DFT results

## tetragonal AuGaNiPt [P4mm, #99]
PBEsol+DMFT results
maximum long-time d-shell magnetic moment in the paramagnetic phase: 0.054 μ_B
maximum instantaneous local moment of a d shell: 0.973 μ_B
quasiparticle mass enhancement: 1.200

## tetragonal Cl5Cs2Ni [I4mm, #107]
PBEsol+DMFT results
maximum long-time d-shell magnetic moment in the paramagnetic phase: 1.042 μ_B
maximum instantaneous local moment of a d shell: 1.389 μ_B

## orthorhombic MnMoNiPt [Pmmm, #47]
PBEsol+DMFT results
maximum long-time d-shell magnetic moment in the paramagnetic phase: 1.444 μ_B
maximum instantaneous local moment of a d shell: 2.466 μ_B
quasiparticle mass enhancement: 2.288

## rhombohedral As6Mn4S3 [R3m, #160]
PBEsol+DMFT results
maximum long-time d-shell magnetic moment in the paramagnetic phase: 0.090 μ_B
maximum instantaneous local moment of a d shell: 1.951 μ_B

## orthorhombic MoNbS8V2 [Imm2, #44], Hf atom occupying a vanadium lattice site, site fraction 1/4
PBEsol+DMFT results
maximum long-time d-shell magnetic moment in the paramagnetic phase: 0.727 μ_B
maximum instantaneous local moment of a d shell: 1.869 μ_B

## tetragonal CrPt(101) [P4/mmm, #123], 6.5 Å thick film
PBEsol+DMFT results
remark: not the ground state
maximum long-time d-shell magnetic moment in the paramagnetic phase: 3.925 μ_B
maximum instantaneous local moment of a d shell: 4.083 μ_B

## Ga2LaPd2Sc, (10-10)-cut slab, ~12 Å thick, outermost Ga replaced by In
PBEsol+DMFT results
maximum long-time d-shell magnetic moment in the paramagnetic phase: 0.023 μ_B
maximum instantaneous local moment of a d shell: 0.776 μ_B
quasiparticle mass enhancement: 1.005

## tetragonal CoGeZr(001) [P4/nmm, #129], 12.8 Å thick film
PBEsol+DMFT results
maximum long-time d-shell magnetic moment in the paramagnetic phase: 0.310 μ_B
maximum instantaneous local moment of a d shell: 1.436 μ_B
quasiparticle mass enhancement: 1.442

## monoclinic ordered TiTa0.5Nb0.5O4 [Cm, #8]
PBEsol+DMFT results
maximum long-time d-shell magnetic moment in the paramagnetic phase: 0.550 μ_B
maximum instantaneous local moment of a d shell: 1.387 μ_B

## cubic Fe2MnSi [Fm-3m, #225]
PBEsol+DMFT results
maximum long-time d-shell magnetic moment in the paramagnetic phase: 2.696 μ_B
maximum instantaneous local moment of a d shell: 3.036 μ_B

## rhombohedral Mo3Ta2 [R-3m, #166], neutral Mo monovacancy (next to 4 Mo and 4 Ta), simulation box of 35 atoms
PBEsol+DMFT results
maximum long-time d-shell magnetic moment in the paramagnetic phase: 0.089 μ_B
maximum instantaneous local moment of a d shell: 1.765 μ_B

## cubic PdSn2 [Fm-3m, #225]
PBEsol+DMFT results
maximum long-time d-shell magnetic moment in the paramagnetic phase: 0.012 μ_B
maximum instantaneous local moment of a d shell: 0.711 μ_B